amorphous Ta52Ba19Ti17Ge12 oxide was studied in r²SCAN+rVV10 (remark: a learned potential made the glass; this method failed its lab check; its conductivities tend to be low), where its Allen-Feldman thermal conductivity (600 K) equals 0.707 W/(m K).

amorphous Ge<sub>50</sub>Si<sub>8</sub>Se<sub>42</sub> was studied in r²SCAN+rVV10 (remark: a learned potential made the glass; this method failed its lab check; its conductivities tend to be low), where its Allen-Feldman thermal conductivity (100 K) equals 0.194 W/(m K), its Allen-Feldman thermal conductivity (150 K) equals 0.211 W/(m K), its Allen-Feldman thermal conductivity (200 K) equals 0.218 W/(m K), its Allen-Feldman thermal conductivity (250 K) equals 0.222 W/(m K), its Allen-Feldman thermal conductivity (400 K) equals 0.226 W/(m K) and its Allen-Feldman thermal conductivity (500 K) equals 0.227 W/(m K).

amorphous Ge<sub>39</sub>Sb<sub>12</sub>Se<sub>27</sub>S<sub>22</sub> was studied in r²SCAN+rVV10 (remark: a learned potential made the glass; this method failed its lab check; its conductivities tend to be low), where its Allen-Feldman thermal conductivity (100 K) equals 0.170 W/(m K), its Allen-Feldman thermal conductivity (150 K) equals 0.184 W/(m K), its Allen-Feldman thermal conductivity (200 K) equals 0.190 W/(m K), its Allen-Feldman thermal conductivity (250 K) equals 0.193 W/(m K), its Allen-Feldman thermal conductivity (400 K) equals 0.197 W/(m K) and its Allen-Feldman thermal conductivity (500 K) equals 0.197 W/(m K).

amorphous Hf37La31Al25Ba7 oxide was studied in r²SCAN+rVV10 (remark: a learned potential made the glass; this method failed its lab check; its conductivities tend to be low), where its Allen-Feldman thermal conductivity (100 K) equals 0.372 W/(m K), its Allen-Feldman thermal conductivity (150 K) equals 0.505 W/(m K), its Allen-Feldman thermal conductivity (200 K) equals 0.603 W/(m K), its Allen-Feldman thermal conductivity (250 K) equals 0.673 W/(m K), its Allen-Feldman thermal conductivity (400 K) equals 0.783 W/(m K) and its Allen-Feldman thermal conductivity (500 K) equals 0.817 W/(m K).

amorphous Si<sub>50</sub>N<sub>39</sub>H<sub>11</sub> (2.552 g/cm3) was studied in r²SCAN+rVV10 (remark: a learned potential made the glass; this method failed its lab check; its conductivities tend to be low), where its Allen-Feldman thermal conductivity (600 K) equals 1.14 W/(m K).

amorphous 47.1Al<sub>2</sub>O<sub>3</sub>–42.6SiO<sub>2</sub>–10.3MgO (mol%) was studied in r²SCAN+rVV10 (remark: a learned potential made the glass; this method failed its lab check; its conductivities tend to be low), where its Allen-Feldman thermal conductivity (100 K) equals 0.512 W/(m K), its Allen-Feldman thermal conductivity (150 K) equals 0.780 W/(m K), its Allen-Feldman thermal conductivity (200 K) equals 0.981 W/(m K), its Allen-Feldman thermal conductivity (250 K) equals 1.13 W/(m K), its Allen-Feldman thermal conductivity (400 K) equals 1.38 W/(m K) and its Allen-Feldman thermal conductivity (500 K) equals 1.46 W/(m K).

Within r²SCAN+rVV10, amorphous Hf44Ba27Si20Al9 oxide (remark: a learned potential made the glass; this method failed its lab check; its conductivities tend to be low) is found to have a Allen-Feldman thermal conductivity (100 K) of 0.302 W/(m K), a Allen-Feldman thermal conductivity (150 K) of 0.389 W/(m K), a Allen-Feldman thermal conductivity (200 K) of 0.453 W/(m K), a Allen-Feldman thermal conductivity (250 K) of 0.498 W/(m K), a Allen-Feldman thermal conductivity (400 K) of 0.574 W/(m K) and a Allen-Feldman thermal conductivity (500 K) of 0.598 W/(m K).

amorphous Ge<sub>23</sub>Si<sub>5</sub>Te<sub>62</sub>Se<sub>10</sub> was studied in r²SCAN+rVV10 (remark: a learned potential made the glass; this method failed its lab check; its conductivities tend to be low), where its Allen-Feldman thermal conductivity (600 K) equals 0.121 W/(m K).

amorphous 34.2B<sub>2</sub>O<sub>3</sub>–34.9MgO–17.4SiO<sub>2</sub>–13.4CaO (mol%) was studied in r²SCAN+rVV10 (remark: a learned potential made the glass; this method failed its lab check; its conductivities tend to be low), where its Allen-Feldman thermal conductivity (100 K) equals 0.430 W/(m K), its Allen-Feldman thermal conductivity (150 K) equals 0.592 W/(m K), its Allen-Feldman thermal conductivity (200 K) equals 0.701 W/(m K), its Allen-Feldman thermal conductivity (250 K) equals 0.777 W/(m K), its Allen-Feldman thermal conductivity (400 K) equals 0.909 W/(m K) and its Allen-Feldman thermal conductivity (500 K) equals 0.959 W/(m K).

Within r²SCAN+rVV10, amorphous Al58Mg21Ti21 oxide (remark: a learned potential made the glass; this method failed its lab check; its conductivities tend to be low) is found to have a Allen-Feldman thermal conductivity (600 K) of 1.68 W/(m K).

amorphous 42.9Al<sub>2</sub>O<sub>3</sub>–57.1BaO (mol%) was studied in r²SCAN+rVV10 (remark: a learned potential made the glass; this method failed its lab check; its conductivities tend to be low), where its Allen-Feldman thermal conductivity (600 K) equals 0.748 W/(m K).

Within r²SCAN+rVV10, amorphous La50Pb50 oxide (remark: a learned potential made the glass; the cells have voids; this method failed its lab check; its conductivities tend to be low) is found to have a Allen-Feldman thermal conductivity (100 K) of 0.271 W/(m K), a Allen-Feldman thermal conductivity (150 K) of 0.350 W/(m K), a Allen-Feldman thermal conductivity (200 K) of 0.402 W/(m K), a Allen-Feldman thermal conductivity (250 K) of 0.436 W/(m K), a Allen-Feldman thermal conductivity (400 K) of 0.484 W/(m K) and a Allen-Feldman thermal conductivity (500 K) of 0.498 W/(m K).